monoclinic La$_2$NiGa (P2$_1$/m, No. 11) by r2SCAN+rVV10 => incompressibility 59 GPa
monoclinic LaBi$_2$O$_4$Cl (P2$_1$/c, No. 14) by r2SCAN => incompressibility 61 GPa
hexagonal TiCuSn (P6$_3$mc, No. 186) by r2SCAN => incompressibility 103 GPa
tetragonal HfMoN (P4/nmm, No. 129) by r2SCAN => incompressibility 268 GPa
Ba4Ir2O9 (P-3m1) by r2SCAN => incompressibility 93 GPa
orthorhombic Ti$_2$NiRh$_5$ (Pbam, No. 55) by r2SCAN => incompressibility 246 GPa
orthorhombic HfTiP (Pnma, No. 62) by r2SCAN => incompressibility 165 GPa
tetragonal EuMo$_2$Ge$_2$N (P4/mmm, No. 123) by r2SCAN => incompressibility 155 GPa
rhombohedral NiMnSc$_2$O$_6$ (R3, No. 146) by r2SCAN+U => incompressibility 198 GPa
PbCu2TeS2 (Cmc21) by PBEsol => incompressibility 56 GPa
MgTaN2 (I41/amd) by r2SCAN => incompressibility 263 GPa
monoclinic Mg$_7$Al$_{22}$O$_{40}$ (Cm, No. 8) by r2SCAN => incompressibility 202 GPa